Q: What does GFN1-xTB (tight binding) give for trigonal Mo$_2$S$_5$Se$_3$W$_2$ (P3m1, No. 156) (+2.4% (0001) biaxial strain) (remark: doubtful: it relaxed to a cell whose proportions differ from the given one's by over 8%)?
A: The volume is 18.7 Å^3/atom.

Q: What does GGA-PBEsol give for trigonal S$_4$Se$_2$Sn$_2$V (P3m1, No. 156)?
A: The magnetization M is 0.11 Bohr magnetons per atom.

Task: estimate the PET-OMat-S (machine-learned potential) result for Cu3NbS2Te2 (Cmm2).
Answer: modulus of rigidity (Hill average) 17.42 GPa and E$_{VRH}$ 48.00 GPa

Q: What does HSE give for tetragonal HfO$_8$Si$_2$Ti (I$\bar{4}$m2, No. 119) (keeping the HfZrSi$_2$O$_8$ lattice)?
A: The calculated band-gap energy is 3.85 eV.